Compound & Symmetry & System & Functional & Work function Φ [eV] \\
\hline
hexagonal Sc$_{3}$RhAl$_{3}$Ge$_{2}$ & #189 & (10-10)-oriented surface & r2SCAN+rVV10 & 3.54 \\
orthorhombic Ba$_{4}$BiS$_{2}$ & #63 & (011)-oriented surface & DFT-LDA & 2.16 \\
tetragonal NbZn$_{2}$Al & #123 & (110)-oriented surface & r²SCAN & 4.21 \\
monoclinic Pt$_{2}$Bi$_{3}$Sb & #4 & (20-1)-oriented surface & r2SCAN+rVV10 & 4.57 \\
monoclinic Hf$_{2}$CuGe$_{2}$ & #12 & (100)-oriented surface & r²SCAN & 4.10 \\
cubic Li$_{3}$Pd & #225 & (110)-oriented surface & r²SCAN & 3.20 \\
orthorhombic Ba$_{2}$MgAl$_{7}$ & #21 & (001)-oriented surface & r2SCAN+rVV10 & 3.52 \\
hexagonal Ti$_{4}$ZnN$_{2}$ & #194 & (10-11)-oriented surface & r²SCAN & 3.79 \\
tetragonal MnPd$_{7}$Ge$_{2}$ & #139 & (103)-oriented surface & r²SCAN & 4.58 \\
orthorhombic Ca$_{3}$Pt$_{2}$Bi$_{3}$ & #63 & (041)-oriented surface & r²SCAN & 3.27 \\
tetragonal TaFePt$_{2}$ & #139 & (112)-oriented surface & r²SCAN & 5.01 \\
orthorhombic Y$_{6}$Ag$_{5}$Tl & #65 & (132)-oriented surface & r²SCAN & 3.46 \\
FeB-type LaSi & Pnma & (101) surface & r²SCAN & 2.51 \\
hexagonal BaAu$_{5}$ & #191 & (11-21)-oriented surface & r²SCAN & 3.75 \\
NiAs-type aluminum arsenide & - & (10-11)-oriented surface & r²SCAN & 5.04 \\
orthorhombic Cu$_{5}$Au$_{6}$ & #71 & (123)-oriented surface & r²SCAN & 4.93 \\